{"formula": "Cl interstitial in low-density amorphous InGaZnO4 (4.75 g/cm³)", "case": "where the charge -1 state is a chloride ion with Cl bound to one In at 2.56 Å and another at 2.74 Å, Fermi energy at the conduction band edge, relative to half a Cl2 molecule", "xc": "HSE06 (relaxed in HSE06)", "remark": "a learned potential made the glass; not checked against measurements; one site in one model", "formation energy (charge -1) [eV]": -1.91}
{"formula": "CH3C(O)2CHC(CH2)O on Ru(10-15)", "xc": "optB88-vdW//rev-vdW-DF2", "remark": "the same calculation in rev-vdW-DF2 missed its lab check", "formation energy (against CH4(g), H2O(g) and H2(g)) [eV]": 2.89}
{"formula": "BOC(CH3)(CHC(CH3)(O)) adsorbed on the Rh(111) surface", "xc": "optB88-vdW//rev-vdW-DF2", "remark": "the same calculation in rev-vdW-DF2 missed its lab check", "formation energy (against BH3(g), H2O(g), CH4(g) and H2(g)) [eV]": 1.87}
{"formula": "Mo(CO)3 on Mo(321)", "xc": "rev-vdW-DF2", "remark": "this method missed its lab check", "formation energy (against Mo(s), CH4(g), H2O(g) and H2(g)) [eV]": 1.81}